First-principles data

DFT-r2SCAN gives half-Heusler HfPtGe (at 10 GPa) a lattice constant a of 6.020 Å, a density of 13.59 g/cm³, a mean distance to the nearest neighbour of 2.607 Å, a shortest distance from Ge to its first shell of neighbours of 2.607 Å, a longest distance from Ge to its first shell of neighbours of 2.607 Å and a change in volume of -5.177 %.